Simulation summary

According to a collision-limit estimate on PBE0-D3(BJ), the gas-phase reaction Zr(NMe2)(OH)3 → Zr(NMe2)(OH)2 + OH (remark: not checked against measurements) has a common logarithm of an upper bound on the high-pressure-limit rate constant in s⁻¹ at 200 °C of -38.4, a common logarithm of an upper bound on the high-pressure-limit rate constant in s⁻¹ at 300 °C of -28.8 and a common logarithm of an upper bound on the high-pressure-limit rate constant in s⁻¹ at 400 °C of -22.1. According to DFT-r2SCAN, a Ga atom (bonded to 4 O; 2.46 Å from the defect) at interstitial H (charge +1; as a hydroxyl; nearest metals Ga at 2.5 Å, In at 2.7 Å, In at 2.7 Å, In at 2.8 Å and Zn at 3.1 Å) in InGaZnO4 (amorphous, low density, 5.53 g/cm³) (remark: not checked against measurements; a learned potential made the glass; without the cell's charged background, about 0.2 eV higher per unit of positive charge; with the core hole its sign may differ) has an initial-state contribution to the Ga 1s binding energy shift from the average over Ga atoms in the defect-free film of 0.15 eV and a Ga 1s BE shift (initial state only, same atom, defective minus pristine) of 0.18 eV.